DFT results

With DFT-PBEsol, we obtain for orthorhombic ordered ZnTe₀.₇₅Se₀.₂₅ in Amm2 (remark: without LO-TO splitting) a highest phonon wavenumber at q = 0 (without LO–TO splitting) of 206 cm⁻¹.
Calculations on rhombohedral C1 In1 Ta2 in R3m with PET-OMAD-S (machine-learned potential) yield an enthalpy of formation of -0.5 eV atom⁻¹.
With HISS, we obtain for orthorhombic N2 O1 Ti1 Zr1 in Fmm2 a computed VBM–CBM gap of 2.7 eV.
With DFT-PBEsol, we obtain for InGaAlAs3 in P3m1 (remark: without LO-TO splitting) a highest phonon wavenumber at q = 0 (without LO–TO splitting) of 358 cm⁻¹.